{"formula": "α-GaN", "case": "Au(Ga) center, spin-polarized, total moment 2 μB at charge state 0 and 1 μB at charge state -1", "xc": "HSE06 + one-dimensional multiphonon theory", "remark": "from an extrapolated curve; other routes probably dominate; such values missed their lab check badly, and real capture can be far faster", "direct multiphonon-emission cross section for valence-band hole capture at 150 K, q = -1 [cm²]": 6.7e-20, "direct multiphonon-emission cross section for valence-band hole capture at 450 K, q = -1 [cm²]": 6.1e-19, "Cp (300 K, direct multiphonon capture, defect charge q = -1 before capture) [cm³/s]": 1.7e-12, "activation energy of the hole capture cross section near 300 K for charge state -1 [eV]": 0.06}